First-principles data

FeMnNb2 [Fm-3m] | LDA | magnetic moment 0.18 μB per atom
LaO6PbSb [P312], +1% (11-20) biaxial strain | r2SCAN | lowest ω_opt(Γ) (< 0 if imaginary) 93.75 cm⁻¹ | average high-frequency dielectric constant 4.091 | n∞ (orientational average) 2.023
I4NaRb2Tl [P2/m] | PBEsol | V/N 42.6 Å³/atom
Mo8NbTaW2 [P-1], +1.2% (100) biaxial strain | r2SCAN | lowest ω_opt(Γ) (< 0 if imaginary) 120.3 cm⁻¹
Cl6GaIn2Na [R-3] | optB88-vdW | hole effective mass (harmonic mean over directions) 1.184 m₀
GaLiSTe [Cc] | PBEsol | computed E_gap 2.09 eV
BaN2Zn2 [P-3m1] | HSE06 | ρ_calc 6.696 g/cm³ | average nearest-neighbor distance ⟨dNN⟩ 2.290 Å | lattice parameter a 3.601 Å | c-axis lattice parameter 6.538 Å | average distance from the Zn site to its 4 nearest neighbors 2.158 Å
Ba2HfMnO6 [Fm-3m] | r2SCAN (remark: not the ground state; without LO-TO splitting) | maximum zone-center phonon frequency (no LO-TO splitting) 756 cm⁻¹